Relaxed structures from a DFT study of these cases:
- an O vacancy with 2 N in place of 2 O beside it near the interface of amorphous SiO2 on amorphous InGaZnO4
- an O vacancy near the interface of amorphous SiO2 on amorphous InGaZnO4

They can include metastable forms and reference structures, such as a clean host or a free molecule. Learned potentials proposed many of the starting structures, and made any amorphous part.

A periodic cell (Ga20In20N2O147Si35Zn20, charge +2), relaxed in HSE06:
244
Lattice="11 0 0 0 11 0 0 0 26.3236" pbc="T T T"
Si 9.361 10.088 0.058
O 7.678 9.96 0.23
O 9.83 0.55 0.373
O 6.778 1.889 0.388
Zn 8.91 2.146 0.502
O 4.719 3.73 0.522
O 1.647 7.488 0.527
Zn 0.502 5.816 0.559
Ga 6.316 0.154 0.72
O 2.219 2.497 0.735
O 2.226 10.435 0.834
In 5.47 5.769 0.881
O 9.598 6.045 0.977
O 6.732 7.422 1.065
O 10.098 9.049 1.094
In 8.693 7.634 1.795
Ga 0.995 8.754 1.881
Zn 3.051 3.881 1.97
O 9.139 3.23 2.097
In 1.932 1.009 2.204
O 1.102 4.746 2.187
O 6.04 10.816 2.492
O 4.37 5.411 2.66
Ga 10.743 3.624 2.847
Zn 4.618 9.429 2.76
O 2.776 8.49 2.864
O 0.03 7.523 3.073
O 0.785 10.287 3.115
Zn 7.897 2.482 3.29
O 6.045 2.848 3.255
O 0.501 2.039 3.356
O 3.511 10.978 3.416
O 3.176 2.585 3.487
O 8.206 8.612 3.56
Zn 3.71 7.001 3.744
Ga 5.568 4.52 3.825
Zn 7.446 10.355 3.828
O 7.053 5.592 3.855
Zn 0.847 5.932 3.855
In 5.041 1.238 4.05
O 8.56 0.919 4.22
Ga 2.242 9.855 4.176
O 5.181 8.248 4.316
O 10.39 4.53 4.499
In 10.636 0.685 4.682
Zn 6.899 7.421 4.664
In 9.955 8.178 4.732
O 2.439 6.165 4.936
Ga 2.557 2.238 5.192
In 8.449 4.975 5.326
O 6.226 10.957 5.304
O 1.709 0.625 5.483
O 4.811 4.65 5.514
O 7.29 3.277 5.748
O 8.539 6.995 5.746
O 2.63 9.057 5.738
O 10.503 9.877 5.659
O 4.253 1.916 5.946
Zn 5.149 9.342 6.033
O 0.165 7.033 6.094
In 7.846 1.296 6.335
O 1.878 3.593 6.34
Zn 10.849 3.697 6.349
Ga 3.175 5.04 6.296
O 10.024 1.925 6.355
Ga 1.867 7.567 6.505
Ga 5.699 3.635 6.839
O 6.26 8.101 7.155
O 9.416 4.865 7.321
In 2.042 10.531 7.302
O 2.962 6.428 7.46
Ga 10.034 6.683 7.533
Zn 10.055 9.887 7.522
O 8.212 10.65 7.532
Ga 4.553 1.077 7.649
O 4.266 10.258 7.576
O 6.158 1.963 7.746
O 3.989 3.956 7.946
O 6.538 4.946 7.947
Ga 7.583 8.993 8.027
O 1.524 8.663 8.149
O 9.257 8.196 8.241
O 2.779 1.351 8.292
O 0.296 0.048 8.439
Zn 10.29 1.694 8.352
Ga 2.334 3.145 8.398
Zn 5.768 6.738 8.472
O 8.479 2.344 8.72
Ga 8.043 4.145 8.681
O 0.504 3.305 8.789
O 0.383 6.219 8.812
In 2.293 7.066 9.389
O 4.332 7.735 9.505
Ga 6.866 1.626 9.632
O 5.068 0.778 9.735
Ga 10.822 4.765 9.73
O 6.913 9.289 9.74
In 4.805 9.696 9.68
Zn 4.805 4.2 9.823
Zn 0.721 9.725 9.93
O 8.983 5.042 10.012
O 2.984 3.146 10.287
O 6.54 3.391 10.29
O 6.371 6.4 10.496
O 2.626 10.213 10.501
In 3.105 1.17 10.577
O 3.574 5.664 10.613
O 10.199 10.537 10.944
O 1.31 8.095 11.078
O 7.539 0.841 11.202
Ga 8.015 6.113 11.207
In 8.27 9.778 11.208
Ga 4.806 6.932 11.319
O 0.61 5.042 11.381
Zn 2.462 4.439 11.626
O 9.06 7.571 11.626
O 9.467 2.7 11.766
O 4.673 8.858 11.847
Ga 10.269 1.063 11.968
In 7.447 2.905 12.234
O 0.913 1.921 12.416
In 0.115 7.044 12.393
In 2.596 9.192 12.489
O 3.515 0.649 12.581
Zn 10.808 3.741 12.653
O 5.378 2.74 12.823
O 7.76 5.136 12.804
O 4.57 6.487 13.154
O 7.412 9.332 13.223
Ga 5.579 9.434 13.342
Si 4.729 1.358 13.396
O 9.698 0.091 13.516
O 2.811 4.623 13.536
O 2.063 7.28 13.538
O 5.876 0.27 13.614
Zn 8.477 7.712 13.643
O 10.441 5.566 13.661
O 1.206 10.266 13.748
N 7.457 6.131 13.88
Si 3.19 6.208 13.937
O 10.287 8.453 13.857
Zn 7.784 0.238 14.149
In 1.855 1.307 14.126
Si 10.668 9.96 14.231
O 8.024 2.208 14.27
O 4.083 9.258 14.435
In 4.558 3.887 14.517
O 3.885 1.909 14.681
O 10.573 3.272 14.705
Si 10.299 4.901 15.097
Si 9.052 2.84 15.343
Si 7.326 5.412 15.439
O 6.203 4.293 15.475
O 3.535 5.889 15.549
N 8.773 4.5 15.759
O 10.354 10.252 15.797
Si 4.202 9.522 16.047
O 1.548 1.363 16.087
O 0.34 5.534 16.121
O 5.366 10.618 16.203
O 7.838 10.875 16.359
O 9.466 1.758 16.47
O 6.985 6.642 16.518
O 4.798 8.203 16.726
O 2.854 10.117 16.689
Si 9.426 0.163 16.753
O 4.088 3.707 16.882
Si 3.65 5.28 17.082
Si 6.443 0.259 17.184
Si 2.325 0.581 17.241
O 6.107 1.842 17.237
Si 5.817 7.22 17.514
Si 0.636 5.488 17.7
Si 4.729 2.506 17.824
O 2.236 5.254 17.826
O 3.61 1.359 17.875
O 4.814 6 17.92
O 0.312 6.936 18.328
O 9.767 10.755 18.26
O 10.769 4.364 18.449
O 1.303 0.384 18.466
O 6.514 10.627 18.651
O 6.388 8.016 18.823
Si 10.875 0.523 19.19
O 10.209 1.978 19.289
O 5.131 3.108 19.254
O 2.51 7.86 19.48
Si 6.072 9.418 19.646
Si 1.019 7.286 19.733
Si 10.471 3.475 19.773
O 4.472 9.513 19.872
O 3.171 4.168 20.548
O 0.152 8.372 20.521
Si 4.728 3.813 20.644
O 9.224 4.045 20.645
O 1.147 5.939 20.601
Si 3.377 8.611 20.624
O 0.774 3.393 20.71
O 0.101 10.946 20.663
O 5.463 5.241 20.845
O 6.744 9.631 21.09
Si 1.756 4.565 21.168
Si 0.7 9.635 21.38
O 2.324 9.53 21.458
O 4.098 7.492 21.555
O 5.048 2.863 21.903
Si 5.091 6.301 22.013
Si 8.889 3.922 22.23
O 6.506 6.929 22.42
O 7.614 2.975 22.464
Si 6.913 10.269 22.605
O 6.234 0.735 22.725
O 1.874 4.732 22.756
O 8.996 7.947 22.786
O 0.063 9.591 22.848
O 8.523 10.5 22.782
Si 6.199 2.328 22.909
O 8.564 5.359 22.935
O 10.228 3.413 22.972
O 4.39 5.481 23.246
Si 7.912 6.832 23.174
Si 9.544 9.382 23.335
O 6.334 9.325 23.759
Si 2.956 5.043 23.898
O 5.841 2.764 24.442
Si 10.629 3.458 24.543
O 2.458 6.34 24.736
O 0.784 2.369 24.832
O 3.024 3.681 24.785
O 7.662 6.886 24.783
O 9.613 9.425 24.934
O 3.022 0.918 25.118
O 2.892 9.084 25.07
O 10.946 4.944 25.151
O 9.184 3.191 25.268
Si 2.292 2.363 25.434
In 8.761 5.264 25.627
In 6.286 8.443 25.576
Si 2.838 7.578 25.709
Si 3.225 10.475 25.879
Si 6 3.178 26.007
O 6.911 4.53 26.201
O 4.396 7.285 26.165
O 4.839 10.305 26.293

A periodic cell (Ga20In20N2O147Si35Zn20, charge +2, net moment 2 μB), relaxed in HSE06:
244
Lattice="11 0 0 0 11 0 0 0 26.3236" pbc="T T T"
O 6.813 4.574 0.027
Si 9.22 10.137 0.093
O 7.531 10.014 0.241
O 9.664 0.61 0.382
O 6.628 1.954 0.421
O 4.518 10.408 0.387
O 4.555 3.838 0.566
Zn 0.437 5.88 0.567
O 1.549 7.545 0.551
Ga 6.205 0.222 0.743
Zn 8.768 2.214 0.655
O 1.988 2.611 0.723
O 1.833 10.491 0.802
In 5.392 5.855 0.916
O 9.558 6.08 1.102
O 6.793 7.406 1.144
O 9.958 9.135 1.17
Zn 2.935 4.03 1.89
Ga 0.824 8.951 1.85
In 8.721 7.652 2.059
In 1.717 1.161 2.169
O 9.107 3.223 2.263
O 1.031 4.908 2.263
Zn 4.388 9.662 2.423
O 6.043 0.045 2.543
O 4.318 5.593 2.677
O 2.435 8.678 2.861
Ga 10.653 3.828 2.973
O 3.357 0.144 3.209
O 6.052 3.161 3.174
O 10.752 7.698 3.18
O 0.592 10.548 3.16
O 3.138 2.722 3.311
O 0.558 2.319 3.602
Zn 7.869 2.74 3.631
Zn 3.495 7.19 3.553
In 4.918 1.505 3.721
Ga 5.579 4.791 3.821
O 8.108 8.761 3.798
Zn 0.691 6.147 3.924
O 4.977 8.452 3.876
O 7.093 5.876 4.039
Zn 7.276 10.545 4.002
Ga 2.122 10.101 4.183
O 8.51 1.009 4.386
O 10.202 4.813 4.557
Zn 6.608 7.672 4.569
In 10.626 0.785 4.726
O 2.367 6.368 4.902
In 9.897 8.42 4.947
Ga 2.421 2.442 4.996
O 5.746 0.181 5.258
O 1.861 0.732 5.441
O 4.852 4.998 5.499
O 7.33 3.372 5.629
O 4.314 2.385 5.657
In 8.247 5.318 5.703
O 2.7 9.198 5.664
Zn 4.796 9.396 5.654
O 10.84 9.992 5.792
O 1.849 3.797 6.133
Zn 10.857 3.914 6.245
Ga 3.132 5.159 6.178
O 0.216 7.174 6.172
O 8.62 7.388 6.333
O 10.194 2.075 6.356
In 8.051 1.507 6.47
Ga 1.943 7.724 6.463
O 6.101 8.105 6.532
Ga 5.634 3.688 6.675
Ga 4.71 1.012 6.844
O 8.293 10.448 6.914
O 9.513 5.022 7.406
O 3.188 6.603 7.361
O 4.326 10.299 7.372
In 2.096 10.68 7.388
Ga 7.632 8.788 7.452
O 6.131 1.91 7.626
O 6.683 5.105 7.578
Zn 10.111 10.079 7.614
Zn 5.284 6.758 7.701
Ga 10.18 6.849 7.683
O 4.049 4.126 7.845
O 3.11 1.437 7.964
O 1.638 8.726 8.147
Zn 10.484 1.896 8.351
O 8.536 2.403 8.422
O 0.368 0.189 8.538
Ga 2.598 3.085 8.47
O 9.455 8.387 8.544
Ga 8.034 4.238 8.666
O 0.768 3.358 8.789
O 0.515 6.288 8.907
O 7.011 9.258 9.158
O 4.546 7.834 9.287
In 4.926 9.836 9.286
Ga 6.853 1.73 9.434
In 2.425 7.173 9.403
Zn 4.937 4.301 9.688
Ga 0.007 4.748 9.759
O 6.661 3.529 9.896
O 9.155 4.796 10.076
Zn 1.058 9.769 10.079
O 2.932 10.325 10.052
O 5.432 0.617 10.222
O 3.318 3.087 10.279
O 3.78 5.777 10.438
O 6.674 6.361 10.498
In 8.707 8.968 10.459
O 7.987 1.02 10.736
In 3.317 1.114 10.893
Ga 5.095 7.055 10.917
O 10.414 10.269 11.034
O 0.907 5.024 11.346
O 1.645 8.081 11.265
Ga 8.107 5.716 11.375
Zn 2.807 4.492 11.562
O 9.261 7.171 11.627
Zn 6.768 10.891 11.658
O 10.099 2.526 11.791
Ga 10.79 0.839 11.904
O 1.517 1.473 12.129
In 8.046 2.634 12.071
O 7.415 9.138 12.11
O 4.717 8.262 12.252
In 0.268 6.894 12.386
O 5.921 2.259 12.477
O 7.557 4.554 12.675
Zn 0.214 3.754 12.764
O 3.827 0.621 12.875
O 4.057 4.97 13.095
In 2.786 8.603 13.103
Zn 8.616 8.136 13.364
Si 5.23 1.181 13.512
O 10.426 8.655 13.533
O 10.348 5.423 13.578
O 2.067 6.631 13.619
Ga 5.854 8.943 13.628
O 6.127 10.826 13.568
O 1.93 3.884 13.81
In 5.766 3.961 13.803
O 10.399 0.509 13.865
O 8.118 1.857 14.037
O 1.545 10.019 13.993
In 2.437 1.74 14.065
Si 2.808 5.259 14.132
Si 10.986 9.94 14.347
N 7.125 7.743 14.53
O 4.699 2.201 14.651
O 4.206 8.979 14.671
Si 9.511 1.74 14.762
O 10.214 3.222 14.752
Si 10.028 4.855 15.054
O 6.005 5.394 15.154
O 3.278 5.465 15.645
N 8.556 5.422 15.685
Si 7.131 6.366 15.681
O 10.346 9.801 15.828
O 1.892 1.576 15.951
O 0.148 5.286 16.122
Si 4.169 9.501 16.226
O 9.63 1.241 16.277
O 5.396 10.537 16.3
O 2.801 10.215 16.661
O 7.871 10.468 16.762
Si 9.456 10.724 16.831
O 4.406 3.597 17.058
O 6.802 6.976 17.134
Si 2.433 0.721 17.193
Si 3.576 4.966 17.16
O 4.485 8.287 17.203
Si 6.487 0.056 17.366
O 6.298 1.667 17.458
Si 0.558 5.274 17.683
O 2.105 4.804 17.828
O 3.748 1.28 17.959
Si 4.921 2.38 17.978
Si 5.437 7.254 17.98
O 4.508 5.937 18.063
O 0.394 6.793 18.239
O 1.289 0.686 18.313
O 9.972 10.511 18.326
O 10.574 4.297 18.498
O 6.304 10.454 18.845
Si 10.945 0.509 19.154
O 10.099 1.865 19.327
O 5.906 7.902 19.393
O 5.208 2.95 19.461
O 2.416 7.909 19.539
Si 0.949 7.239 19.686
Si 10.332 3.376 19.804
Si 5.785 9.436 19.971
O 4.212 9.676 20.251
O 3.079 4.085 20.535
O 0.01 8.303 20.462
O 1.091 5.908 20.574
O 0.302 10.912 20.592
Si 4.636 3.745 20.727
O 9.055 3.895 20.66
O 0.636 3.374 20.755
Si 3.195 8.567 20.801
O 5.371 5.178 20.942
Si 1.669 4.529 21.155
Si 0.541 9.54 21.384
O 6.538 9.701 21.36
O 3.934 7.39 21.627
O 2.098 9.289 21.735
O 4.835 2.864 22.059
Si 4.979 6.259 22.079
Si 8.72 3.892 22.238
O 7.43 2.986 22.549
O 6.346 6.97 22.512
O 1.803 4.764 22.744
O 8.443 5.39 22.799
O 8.789 8.01 22.824
O 10.786 9.657 22.787
Si 6.679 10.334 22.852
O 6.005 0.789 22.998
Si 6.014 2.387 23.043
O 10.038 3.416 23.038
O 8.28 10.571 23.046
Si 7.792 6.807 23.166
O 4.318 5.454 23.341
Si 9.342 9.42 23.408
Si 2.851 5.058 23.919
O 6.057 9.394 23.994
O 5.679 2.915 24.542
Si 10.467 3.481 24.593
O 0.622 2.373 24.818
O 2.87 3.697 24.805
O 2.396 6.364 24.787
O 7.599 6.814 24.794
O 9.512 9.392 25.011
O 2.809 9.134 25.14
O 2.88 0.954 25.202
O 10.827 4.968 25.191
Si 2.116 2.401 25.434
O 9.056 3.241 25.392
In 6.35 8.36 25.662
In 8.675 5.301 25.787
Si 2.759 7.615 25.752
Si 2.996 10.52 25.982
Si 5.858 3.263 26.101
O 4.325 7.369 26.248

A periodic cell (Ga20In20N2O147Si35Zn20, charge +1, net moment 1 μB), relaxed in HSE06:
244
Lattice="11 0 0 0 11 0 0 0 26.3236" pbc="T T T"
Si 9.28 10.064 0.049
O 7.59 9.955 0.16
O 9.738 0.528 0.367
O 6.717 1.899 0.475
Zn 0.427 5.819 0.543
O 1.543 7.503 0.509
Zn 8.844 2.127 0.598
O 4.627 3.741 0.578
Ga 6.257 0.153 0.703
O 2.152 2.501 0.707
O 2.123 10.436 0.813
In 5.372 5.788 0.876
O 9.52 6.051 0.971
O 6.62 7.444 1.097
O 9.982 9.035 1.117
In 8.591 7.6 1.841
Ga 0.921 8.748 1.884
Zn 3.006 3.877 1.956
O 9.068 3.279 2.123
In 1.916 1.021 2.174
O 1.082 4.773 2.155
O 6.02 10.802 2.465
O 4.317 5.447 2.666
Zn 4.594 9.418 2.696
Ga 10.704 3.659 2.807
O 2.698 8.489 2.838
O 10.977 7.529 3.081
O 0.72 10.266 3.139
O 5.978 2.903 3.187
O 0.455 2.052 3.261
O 3.139 2.524 3.401
Zn 7.845 2.603 3.408
O 3.499 10.959 3.353
O 8.155 8.582 3.607
Zn 3.672 7.026 3.735
Ga 5.563 4.576 3.793
Zn 0.848 5.954 3.837
Zn 7.45 10.362 3.77
O 7.017 5.7 3.9
In 5.024 1.256 4.002
O 8.546 0.939 4.134
Ga 2.237 9.87 4.148
O 5.117 8.283 4.251
O 10.347 4.631 4.405
In 10.621 0.661 4.57
In 9.963 8.241 4.741
Zn 6.853 7.491 4.798
O 2.411 6.222 4.972
Ga 2.505 2.203 5.121
O 6.244 10.976 5.227
In 8.428 5.03 5.331
O 1.672 0.563 5.409
O 7.342 3.264 5.547
O 4.783 4.639 5.458
O 2.607 9.096 5.733
O 10.084 10.006 5.697
O 8.643 7.018 5.839
O 4.165 1.829 5.891
Zn 5.098 9.457 5.907
O 1.791 3.642 6.015
In 7.958 1.301 6.233
O 10.146 1.927 6.208
Zn 10.862 3.729 6.169
O 0.229 7.237 6.154
Ga 3.115 4.939 6.261
Ga 1.984 7.562 6.507
Ga 5.671 3.612 6.764
O 6.243 8.05 6.84
O 9.519 4.858 7.239
In 2.064 10.574 7.285
O 3.187 6.446 7.416
O 6.166 1.925 7.485
Ga 10.01 6.731 7.464
O 4.275 10.228 7.529
Zn 9.905 10.003 7.611
Ga 4.543 1.061 7.667
O 6.597 4.988 7.682
O 7.91 10.706 7.733
O 3.916 3.937 7.777
Zn 5.312 6.595 7.838
Ga 7.464 8.861 7.947
Zn 10.534 1.783 8.219
O 8.632 2.257 8.287
O 9.208 8.245 8.258
O 1.753 8.691 8.266
O 0.315 0.016 8.404
O 2.813 1.315 8.375
Ga 8.03 4.038 8.52
Ga 2.585 3.097 8.708
O 0.433 6.256 8.737
O 0.739 3.315 8.83
Ga 7.097 1.23 9.098
In 2.336 7.016 9.429
O 4.51 7.652 9.361
O 5.215 0.722 9.588
Ga 10.878 4.767 9.606
O 6.848 8.912 9.685
In 4.804 9.689 9.655
O 6.891 3.125 9.818
O 9.031 4.92 9.838
Zn 0.996 9.635 9.947
O 3.353 3.16 10.486
O 7.835 0.486 10.634
Zn 5.297 3.839 10.656
O 2.95 10.198 10.782
O 3.422 5.898 10.862
In 8.473 9.448 10.884
O 6.224 5.677 10.996
O 10.44 10.175 10.956
In 3.24 1.18 11.131
Ga 4.935 6.944 11.051
O 1.412 8.003 11.16
O 0.536 4.977 11.346
Ga 8.05 5.67 11.27
O 9.953 2.249 11.475
In 7.895 2.336 11.566
Zn 2.429 4.504 11.682
O 8.972 7.194 11.674
Ga 10.754 0.685 11.971
O 4.783 8.537 12.019
O 5.878 2.573 12.139
O 1.4 1.489 12.241
Zn 10.298 3.864 12.444
O 8.243 4.244 12.447
In 0.14 6.923 12.418
In 2.699 8.841 12.728
O 7.579 9.386 12.757
O 3.788 1.501 13.186
Ga 5.688 9.477 13.44
Si 5.351 1.823 13.483
O 10.001 10.94 13.545
O 6.054 0.341 13.555
O 2.734 4.316 13.593
O 2.189 6.883 13.574
Zn 8.333 7.738 13.623
O 10.348 5.478 13.719
Zn 8.008 0.009 13.805
O 10.215 8.237 13.789
O 1.302 9.854 13.839
O 8.393 1.914 14.01
In 2.049 2.294 14.083
O 4.685 6.23 14.17
Si 3.105 5.764 14.307
O 7.249 6.12 14.269
Si 10.787 9.674 14.26
In 7.249 4.035 14.368
O 3.968 9.526 14.381
O 10.915 3.095 14.466
O 5.646 2.838 14.685
N 6.497 8.434 14.781
Si 5.982 6.826 15.001
Si 9.472 2.401 15.12
Si 10.309 4.667 15.083
N 8.906 3.918 15.63
O 10.275 9.78 15.813
O 2.933 5.585 15.891
O 2.145 2.074 16.036
Si 3.982 9.765 15.996
O 9.943 1.332 16.205
O 0.183 5.355 16.206
O 5.319 10.631 16.288
O 2.69 10.543 16.548
O 7.881 10.842 16.475
O 5.939 6.559 16.599
Si 9.5 10.856 16.718
O 4.135 8.384 16.822
Si 6.472 0.21 17.237
Si 2.415 1.015 17.194
O 4.377 3.792 17.219
Si 3.326 5.004 17.34
O 6.238 1.805 17.401
Si 4.995 7.327 17.7
Si 0.454 5.293 17.79
Si 4.91 2.505 18.036
O 1.909 4.612 18.022
O 3.72 1.419 18.075
O 1.174 0.937 18.216
O 4.017 6.164 18.237
O 0.444 6.83 18.296
O 9.887 10.649 18.255
O 10.331 4.439 18.558
O 6.469 10.55 18.704
O 5.812 8.039 18.917
Si 10.872 0.637 19.097
O 9.98 1.953 19.372
O 5.306 2.97 19.528
O 2.47 8.055 19.514
Si 1.055 7.298 19.707
Si 5.843 9.479 19.729
Si 10.199 3.471 19.842
O 4.297 9.791 20.104
O 3.066 3.922 20.544
O 0.093 8.336 20.48
O 0.303 10.964 20.483
O 1.302 5.983 20.598
O 0.561 3.487 20.695
Si 3.282 8.722 20.747
Si 4.645 3.743 20.765
O 8.97 3.985 20.766
O 5.258 5.236 20.887
Si 1.696 4.52 21.127
O 6.616 9.581 21.14
Si 0.602 9.633 21.326
O 4.058 7.567 21.581
O 2.183 9.474 21.659
Si 4.984 6.329 22.039
O 4.893 2.916 22.119
Si 8.733 3.86 22.356
O 6.442 6.873 22.417
O 7.477 2.912 22.646
Si 6.714 10.227 22.65
O 1.813 4.685 22.724
O 10.832 9.704 22.72
O 6.034 0.694 22.768
O 8.89 7.92 22.815
O 8.307 10.475 22.892
Si 6.046 2.275 23.04
O 10.108 3.353 23.024
O 8.459 5.311 23.076
Si 7.811 6.806 23.226
O 4.284 5.547 23.295
Si 9.397 9.381 23.34
O 6.1 9.264 23.768
Si 2.848 5.049 23.892
O 5.698 2.662 24.578
Si 10.543 3.421 24.586
O 2.317 6.344 24.721
O 0.714 2.342 24.825
O 2.941 3.696 24.789
O 7.552 6.896 24.828
O 9.591 9.401 24.932
O 2.955 0.913 25.101
O 2.806 9.086 25.057
O 10.869 4.917 25.159
O 9.116 3.165 25.345
Si 2.224 2.36 25.417
In 8.674 5.242 25.642
In 6.169 8.437 25.6
Si 2.73 7.578 25.689
Si 3.139 10.474 25.87
Si 5.914 3.164 26.099
O 6.813 4.531 26.217
O 4.283 7.272 26.15
O 4.746 10.305 26.318

A periodic cell (Ga20In20N2O147Si35Zn20), relaxed in HSE06:
244
Lattice="11 0 0 0 11 0 0 0 26.3236" pbc="T T T"
Si 9.265 10.086 0.079
O 4.685 10.314 0.149
O 7.574 9.969 0.188
O 9.71 0.55 0.422
O 6.691 1.898 0.485
O 1.554 7.503 0.531
O 4.613 3.751 0.56
Zn 0.424 5.834 0.583
Zn 8.803 2.149 0.676
O 2.104 2.532 0.687
Ga 6.253 0.154 0.756
O 1.994 10.438 0.766
In 5.409 5.79 0.893
O 9.523 6.051 1.039
O 6.701 7.419 1.11
O 9.976 9.041 1.12
Zn 2.967 3.931 1.914
Ga 0.883 8.79 1.893
In 8.644 7.616 1.972
In 1.791 1.045 2.125
O 9.026 3.227 2.243
O 1.045 4.801 2.203
O 6.051 10.875 2.54
O 4.312 5.462 2.642
Zn 4.548 9.463 2.648
Ga 10.656 3.707 2.881
O 2.591 8.533 2.858
O 10.868 7.566 3.099
O 0.674 10.346 3.119
O 6.017 2.999 3.169
O 3.43 10.996 3.18
O 0.428 2.099 3.33
O 3.096 2.564 3.305
Zn 7.843 2.594 3.606
Zn 3.603 7.042 3.65
O 8.14 8.71 3.701
In 4.922 1.355 3.762
Ga 5.584 4.659 3.801
O 7.083 5.735 3.891
Zn 0.776 6.011 3.911
O 5.1 8.245 4.091
Zn 7.252 10.413 4.085
Ga 2.201 9.97 4.154
O 8.476 0.899 4.4
O 10.295 4.676 4.465
In 10.63 0.68 4.632
Zn 6.823 7.508 4.773
In 9.947 8.302 4.825
O 2.397 6.296 4.948
Ga 2.508 2.328 5.054
O 5.676 10.972 5.294
O 1.849 0.626 5.356
O 4.847 4.862 5.468
In 8.388 5.108 5.452
O 7.336 3.281 5.609
O 4.323 2.209 5.666
O 2.706 9.131 5.706
O 10.717 9.928 5.737
O 1.815 3.754 5.941
O 8.605 7.12 5.898
Zn 4.829 9.201 5.871
Zn 10.9 3.807 6.243
Ga 3.138 5.04 6.237
O 0.235 7.175 6.16
O 10.291 1.962 6.268
In 8.148 1.482 6.509
Ga 1.962 7.639 6.521
Ga 5.607 3.628 6.74
O 6.179 7.976 6.739
Ga 4.694 0.85 6.91
O 8.165 10.462 7.1
O 9.553 4.934 7.274
In 2.061 10.622 7.309
O 3.18 6.521 7.404
O 6.127 1.824 7.572
O 6.637 4.989 7.643
Ga 10.092 6.753 7.566
Zn 10.035 9.976 7.57
O 4.322 10.17 7.585
O 3.962 4.048 7.748
Ga 7.509 8.832 7.719
Zn 5.313 6.563 7.847
O 3.043 1.374 7.938
O 1.736 8.702 8.234
O 8.72 2.42 8.32
O 9.248 8.257 8.297
Zn 10.591 1.838 8.353
O 0.355 0.067 8.457
Ga 8.024 4.113 8.587
Ga 2.738 3.015 8.661
O 0.861 3.319 8.819
O 0.485 6.23 8.791
Ga 6.491 1.466 9.377
In 2.382 7.009 9.447
O 4.548 7.626 9.378
O 6.853 9.13 9.418
Ga 10.927 4.723 9.643
In 4.755 9.688 9.679
O 6.767 3.256 9.856
O 9.067 4.903 9.909
Zn 1.013 9.631 10.008
O 4.999 0.687 10.1
O 7.804 0.678 10.355
O 3.354 3.107 10.472
In 8.448 9.668 10.642
O 2.819 10.181 10.797
Zn 5.232 3.978 10.856
O 3.523 5.819 10.858
O 10.435 10.232 10.945
O 6.289 5.727 11.079
Ga 4.971 6.957 11.101
O 1.432 7.944 11.152
In 3.268 1.141 11.271
O 0.567 4.933 11.373
Ga 8.104 5.648 11.423
O 9.995 2.205 11.493
In 7.947 2.371 11.548
Zn 2.437 4.466 11.672
O 9.027 7.155 11.749
O 4.792 8.611 11.926
Ga 10.823 0.671 12.044
O 5.933 2.617 12.226
O 1.437 1.526 12.326
In 0.125 6.911 12.442
Zn 10.353 3.817 12.498
O 8.321 4.173 12.506
O 7.64 9.612 12.483
In 2.733 8.827 12.746
O 3.826 1.508 13.275
Ga 5.793 9.446 13.397
Si 5.399 1.801 13.546
Zn 8.307 7.936 13.544
O 6.098 0.335 13.569
O 2.818 4.337 13.581
O 2.204 6.887 13.57
O 10.079 10.954 13.616
Zn 8.063 0.017 13.747
O 10.421 5.433 13.755
O 10.248 8.256 13.793
O 1.356 9.848 13.86
O 8.457 1.89 14.095
O 4.714 6.339 14.101
In 2.116 2.357 14.159
Si 3.18 5.803 14.284
O 7.25 5.894 14.303
Si 10.845 9.66 14.299
O 4.053 9.522 14.357
O 10.984 3.067 14.501
In 7.288 3.922 14.526
N 6.691 8.374 14.561
O 5.668 2.748 14.798
Si 6.111 6.861 14.9
Si 10.359 4.645 15.126
Si 9.566 2.358 15.187
N 9.006 3.86 15.73
O 3.019 5.585 15.87
O 10.349 9.74 15.86
Si 4.075 9.8 15.962
O 2.178 2.157 16.12
O 0.255 5.356 16.223
O 10.054 1.284 16.261
O 5.394 10.681 16.296
O 5.975 6.622 16.527
O 2.778 10.615 16.476
O 7.961 10.838 16.57
Si 9.578 10.815 16.766
O 4.167 8.46 16.858
Si 2.496 1.037 17.207
O 4.45 3.821 17.25
Si 6.536 0.229 17.269
Si 3.411 5.048 17.333
O 6.327 1.831 17.449
Si 5.073 7.373 17.642
Si 0.52 5.308 17.802
O 1.995 4.683 18.043
O 3.803 1.431 18.091
Si 4.983 2.526 18.051
O 4.102 6.213 18.218
O 1.284 0.892 18.263
O 0.439 6.844 18.316
O 9.991 10.603 18.301
O 10.423 4.427 18.58
O 6.481 10.592 18.753
O 5.88 8.062 18.897
Si 10.964 0.614 19.118
O 10.068 1.934 19.368
O 2.47 8.041 19.539
O 5.35 2.987 19.556
Si 1.045 7.307 19.727
Si 5.866 9.479 19.732
Si 10.268 3.448 19.848
O 4.314 9.765 20.116
O 0.1 8.354 20.513
O 0.37 10.979 20.534
O 3.107 3.993 20.559
O 1.267 5.989 20.621
O 0.61 3.47 20.739
Si 4.679 3.761 20.779
O 9.016 3.942 20.756
Si 3.3 8.7 20.758
O 5.336 5.232 20.933
Si 1.72 4.543 21.144
O 6.613 9.567 21.168
Si 0.636 9.636 21.363
O 4.069 7.54 21.594
O 2.214 9.445 21.698
O 4.883 2.913 22.132
Si 5.019 6.331 22.066
Si 8.743 3.859 22.339
O 6.454 6.918 22.464
O 7.473 2.929 22.636
O 1.838 4.72 22.74
Si 6.726 10.232 22.664
O 6.045 0.7 22.769
O 8.918 7.938 22.838
O 10.86 9.717 22.758
O 8.322 10.488 22.883
Si 6.05 2.28 23.038
O 8.479 5.325 23.016
O 10.09 3.35 23.059
Si 7.848 6.808 23.225
O 4.322 5.545 23.323
Si 9.413 9.405 23.355
O 6.125 9.306 23.828
Si 2.881 5.049 23.907
O 5.709 2.663 24.577
Si 10.533 3.425 24.615
O 0.712 2.342 24.807
O 2.956 3.675 24.773
O 2.362 6.328 24.768
O 7.6 6.877 24.833
O 9.573 9.448 24.95
O 2.962 0.909 25.125
O 2.839 9.077 25.083
O 10.866 4.925 25.186
Si 2.218 2.359 25.404
O 9.126 3.17 25.411
In 6.239 8.413 25.626
In 8.687 5.254 25.707
Si 2.756 7.574 25.727
Si 3.107 10.47 25.91
Si 5.904 3.165 26.099
O 6.816 4.524 26.223
O 4.316 7.288 26.195
